DFT results

| Crystal | Space group | Case | Functional | Remark | Result |
|---|---|---|---|---|---|
| InNaSe$_{2}$ | P$\bar{3}$m1 | (0001) in-plane biaxial strain of -3% | DFT-PBEsol | - | E$_{strain}$ 15.54 meV atom⁻¹; mean in-plane stress σ$_{∥}$ (positive = tensile) -3.641 GPa |
| ordered Ba$_{0.75}$Sr$_{0.25}$O | Pm$\bar{3}$m | [110]–[001] shear strain: +4.5% | DFT-PBEsol | - | E$_{strain}$ 4.745 meV atom⁻¹; shearing stress 1.703 GPa |
| rock-salt CdS | Fm-3m | +1% uniaxial strain along [110], other dimensions held | DFT-r2SCAN | - | E$_{strain}$ 0.551 meV atom⁻¹; σ$_{uniaxial}$ (tensile > 0) 1.297 GPa |
| C$_{4}$GePb$_{2}$Si$_{2}$Sn | P1 | +1% [001] uniaxial strain | OFR2 | - | E$_{strain}$ 0.964 meV atom⁻¹; σ$_{uniaxial}$ (tensile > 0) 2.049 GPa |
| Se$_{2}$Zr | R$\bar{3}$m | (0001) in-plane biaxial strain of -0.75% | optB88-vdW | - | E$_{strain}$ 1.225 meV atom⁻¹; mean in-plane stress σ$_{∥}$ (positive = tensile) -0.952 GPa |
| GeSbScTe$_{4}$ | R3m | (0001) in-plane biaxial strain of +1.5% | rVV10 | - | E$_{strain}$ 2.885 meV atom⁻¹; mean in-plane stress σ$_{∥}$ (positive = tensile) 0.978 GPa |
| wurtzite GaN | - | [11$\bar{2}$0]–[1$\bar{1}$00] shear strain: +4.5% | DFT-r2SCAN | - | E$_{strain}$ 8.272 meV atom⁻¹; shearing stress 5.178 GPa |
| MgSeO4 | I-4 | -1.5% biaxial strain in the (001) plane | SevenNet-l3i5+D3(BJ) (machine-learned potential) | - | E$_{strain}$ 0.231 meV atom⁻¹; mean in-plane stress σ$_{∥}$ (positive = tensile) -0.131 GPa |
| Be$_{4}$O$_{3}$S | Amm2 | +2% (001) biaxial strain, out-of-plane dimension fixed | DFT-r2SCAN | - | E$_{strain}$ 8.294 meV atom⁻¹; mean in-plane stress σ$_{∥}$ (positive = tensile) 7.163 GPa |
| Hg$_{2}$Mg$_{2}$Se$_{3}$Te | P3m1 | (0001) in-plane biaxial strain of +1% | DFT (LDA) | - | E$_{strain}$ 1.434 meV atom⁻¹; mean in-plane stress σ$_{∥}$ (positive = tensile) 0.794 GPa |
| wurtzite OZn | P6$_{3}$mc | +1% [1$\bar{1}$00] uniaxial strain | optB88-vdW | - | E$_{strain}$ 0.423 meV atom⁻¹; σ$_{uniaxial}$ (tensile > 0) 1.002 GPa |
| CdSSeZn | P3m1 | (0001) in-plane biaxial strain of -0.8% | DFT (LDA) | - | E$_{strain}$ 1.238 meV atom⁻¹; mean in-plane stress σ$_{∥}$ (positive = tensile) -0.979 GPa |
| Al$_{2}$Ga$_{4}$N$_{4}$PSb | Cm | (100) in-plane biaxial strain of -1.5% | PET-OMat-S (machine-learned potential) | - | E$_{strain}$ 5.328 meV atom⁻¹; mean in-plane stress σ$_{∥}$ (positive = tensile) -4.096 GPa |
| As$_{4}$CaMg$_{5}$ | P$\bar{3}$m1 | (10$\bar{1}$0) in-plane biaxial strain of -3% | MACE-MPA-0 (machine-learned potential) | - | E$_{strain}$ 11.28 meV atom⁻¹; mean in-plane stress σ$_{∥}$ (positive = tensile) -2.800 GPa |
| wurtzite AsB | - | -3% [0001] uniaxial strain | DFT-r2SCAN | - | E$_{strain}$ 15.96 meV atom⁻¹; σ$_{uniaxial}$ (tensile > 0) -12.70 GPa |
| LiS$_{2}$Y | I4$_{1}$/amd | (001) in-plane biaxial strain of +0.8% | DFT-r2SCAN | - | E$_{strain}$ 1.354 meV atom⁻¹; mean in-plane stress σ$_{∥}$ (positive = tensile) 1.295 GPa |
| SrZn2O3 | Immm | -4.5% biaxial strain in the (001) plane | rigid-ion Morse (force field) | - | E$_{strain}$ 35.65 meV atom⁻¹; mean in-plane stress σ$_{∥}$ (positive = tensile) -11.42 GPa |
| Mg$_{2}$OS | Cmmm | [010]–[100] shear strain: +5.4% | r2SCAN+D3(BJ)-ATM | - | E$_{strain}$ 2.224 meV atom⁻¹; shearing stress 0.781 GPa |
| NaLuO2 | P63/mmc | +2% uniaxial strain along [1-100], other dimensions held | DFT-PBEsol | - | E$_{strain}$ 3.852 meV atom⁻¹; σ$_{uniaxial}$ (tensile > 0) 4.616 GPa |
| C$_{3}$Ge$_{2}$Si$_{5}$ | I$\bar{4}$m2 | +1.6% (001) biaxial strain, out-of-plane dimension fixed | DFT-r2SCAN | doubtful | E$_{strain}$ 6.550 meV atom⁻¹ |
| AuCd-type IrMo | - | (001) in-plane biaxial strain of -2% | MACE-MPA-0 (machine-learned potential) | - | E$_{strain}$ 28.69 meV atom⁻¹; mean in-plane stress σ$_{∥}$ (positive = tensile) -16.12 GPa |
| wurtzite AsGa | P6$_{3}$mc | (11$\bar{2}$0) in-plane biaxial strain of +3% | DFT (LDA) | - | E$_{strain}$ 19.03 meV atom⁻¹; mean in-plane stress σ$_{∥}$ (positive = tensile) 4.369 GPa |
| cubic spinel Ge$_{3}$N$_{4}$ | - | -2% [001] uniaxial strain | Hartree-Fock | - | E$_{strain}$ 4.659 meV atom⁻¹; σ$_{uniaxial}$ (tensile > 0) -7.752 GPa |
| Al$_{2}$Bi$_{3}$Ga$_{3}$Sb$_{2}$ | C2 | (001) in-plane biaxial strain of +1.6% | DFT-PBEsol | - | E$_{strain}$ 3.730 meV atom⁻¹; mean in-plane stress σ$_{∥}$ (positive = tensile) 1.237 GPa |